Simulation summary

| Formula | Symmetry | Case | Functional | Remark | Result |
|---|---|---|---|---|---|
| luzonite Ga3AlAs4 | P-43m | palladium incorporated on the gallium sublattice, ordered phase of the alloy | DD-RSH-CAM | - | emission width at 300 K (hole capture at charge -2) 0.24 eV |
| ferroelectric LiTaO3 | - | scandium incorporated on the lithium sublattice | DD-RSH-CAM | - | emission width at 300 K (hole capture at charge +1) 0.69 eV |
| Zn4SeS3 | P-43m | Hf on Zn's site, an ordered alloy | hybrid DFT (HSE06) | - | emission width at 300 K (hole capture at charge +1) 0.35 eV |
| InAl3As4 | P-43m | germanium incorporated on the arsenic sublattice, ordered phase of the alloy | hybrid DFT (HSE06) | not checked against measurements | emission width at 300 K (electron capture at charge 0) 0.30 eV |
| Mg3CdTe4 | P-43m | interstitial Cr, an ordered alloy | DD-RSH-CAM | a lower state may be missing; this method missed its lab check on levels | emission width at 300 K (electron capture at charge +2) 0.31 eV |
| trigonal LiNbO3 | - | silver incorporated on the lithium sublattice | hybrid DFT (HSE06) | a less sure level; a charge may not be stable | emission width at 300 K (electron capture at charge +1) 0.75 eV |
| zinc-blende SiC | - | gold in an interstitial position | DD-RSH-CAM | a lower state may be missing; the guest may have taken a host atom's site; this method missed its lab check on levels | emission width at 300 K (electron capture at charge +2) 0.37 eV |
| tetragonal PbTiO3 | P4mm | iridium incorporated on the lead sublattice | hybrid DFT (HSE06) | - | emission width at 300 K (electron capture at charge 0) 0.62 eV |
| wurtzite BeO | P63mc | sodium incorporated on the beryllium sublattice | DD-RSH-CAM | a lower state may be missing; this method missed its lab check on levels | emission width at 300 K (electron capture at charge 0) 1.00 eV |
| cristobalite-like GeSe2 | I-42d | Re on Ge's site | hybrid DFT (HSE06) | - | emission width at 300 K (electron capture at charge +1) 0.27 eV |
| tetragonal perovskite BaTiO3 | - | silver in an interstitial position | hybrid DFT (HSE06) | the perfect host is probably unstable at 0 K; a lower state may be missing; this method missed its lab check on levels | emission width at 300 K (hole capture at charge +1) 0.64 eV |